| Compound | Case | Functional | Remark | Result |
|---|---|---|---|---|
| cubic BAs | point defect Hf$_{B}$, net charge -1, off-centre Hf in the optimised geometry, akin to an interstitial with an adjacent vacancy | HSE06 (partly with r2SCAN force constants) + T-matrix | not checked against measurements; rough, as its electronic state depends on the k-points; rough, as a distortion around the defect is nearly unstable | lowest resonant phonon-scattering frequency (sharp or broad, from the scattering phase shifts) 1.7 THz |
| SiO$_2$ (amorphous, OH coverage 4.1 nm⁻²) | reaction O-H* + SiMe2Cl2 → O-SiMe2Cl* + HCl (first ligand exchange), computational cell spanning 1.45 nm^2 | HSE06-D3(BJ)//r2SCAN+rVV10 with a CCSD(T) cluster correction | r2SCAN+rVV10 missed its lab check on barriers; one patch of a glass that a learned potential made | activation barrier (from the adsorbed state) 1.48 eV; transition-state energy (relative to the separated reactants) 0.59 eV; reverse barrier (from the adsorbed products) 1.31 eV; overall barrier (largest rise from any state to a later one, desorption included) 1.48 eV |
| WS$_2$ | W recoil, 2H, PKA with 6 S neighbours, 150 atoms, T = 0 K, r2SCAN+rVV10 lattice, direction [0.69 0.31 -1 -0.51], 31° from the closest bond vector, passing 1.2 Å from the S atom 2.1 Å ahead, one run with E$_{PKA}$ = 17.2 eV | r2SCAN molecular dynamics | - | distance of the struck atom from its site (at 96.65 fs) 2.39 Å; distance of the struck atom from its site (at 141.95 fs) 2.76 Å; distance of the struck atom from its site (at 210.62 fs) 3.05 Å; distance of the struck atom from its site (at 312.8 fs) 3.25 Å; distance of the struck atom from its site (at 469.61 fs) 3.09 Å; distance of the struck atom from its site (at 707.58 fs) 3.16 Å |
| gas-phase reaction LaCp2(tBu) → LaCp2 + tBu | - | a collision-limit estimate on CCSD(T)//PBE0-D3(BJ) | not checked against measurements; a large T1 diagnostic | log10 of an upper bound on the high-pressure rate constant in s⁻¹ (200 °C) -5.4; log10 of an upper bound on the high-pressure rate constant in s⁻¹ (300 °C) -0.7; log10 of an upper bound on the high-pressure rate constant in s⁻¹ (400 °C) 2.5 |
| baddeleyite-type HfO$_2$ | C$_{O}$–Mg$_{Hf}$ pair, charge 0, spin 1, on the O site with 3 Hf at a mean 2.08 Å, about C1 symmetry, nucleus: Hf with 6 O at 2.09 to 2.18 Å and 1 C at 2.34 Å, 2.34 Å from the atom with the most spin | PBEsol on HSE06 geometries | the ground state is unsure; the isotropic part lacks core polarization | isotropic ¹⁷⁷Hf hyperfine coupling a 49.6 MHz; axial ¹⁷⁷Hf hyperfine coupling b (A∥ = a + 2b) 5.01 MHz |
| Ga$_2$O$_3$ in the amorphous state | nearest metal to an H on metal at an O vacancy holding one H (charge +1) | HSE06 ΔSCF on r2SCAN geometries | not checked against measurements; a learned potential made the glass; without the cell's charged background, about 0.2 eV higher per unit of positive charge; some sites include a lasting rearrangement of the glass | core-level Ga 2p binding-energy shift (relative to its element's mean in the defect-free film, mean over 24 sites where that is Ga) 0.15 eV; core-level Ga 2p binding-energy shift (relative to its element's mean in the defect-free film, lowest of 24 sites where that is Ga) -0.38 eV; core-level Ga 2p binding-energy shift (relative to its element's mean in the defect-free film, highest of 24 sites where that is Ga) 0.63 eV; core-level Ga 2p binding-energy shift (relative to its element's mean in the defect-free film, mean over the 14 sites where it's bonded to 3 O and 1 H) 0.11 eV; core-level Ga 2p binding-energy shift (relative to its element's mean in the defect-free film, mean over the 10 sites where it's bonded to 4 O and 1 H) 0.21 eV |
| SiH$_2$Cl on Si-terminated tetragonal WSi$_2$(112) with 9.6 preadsorbed Si atoms/nm² | periodic surface cell of 1.24 square nanometres | r2SCAN+rVV10//rev-vdW-DF2 | the same calculation in rev-vdW-DF2 missed its lab check on clean surfaces; the surface itself rearranges | formation energy (against SiH4(g), HCl(g) and H2(g)) -1.81 eV; change in adsorption energy from the clean surface (positive if weaker) -0.01 eV |
| initially bare 4H-SiC(11-20), after adsorbing 7.5 F per nm² | reaction HF(g) → F(surface) + 1/2 H2(g), 1.07 nm² cell | r2SCAN+rVV10 | this method missed its lab check on metals | mean reaction energy (from zero up to this coverage) -1.93 eV |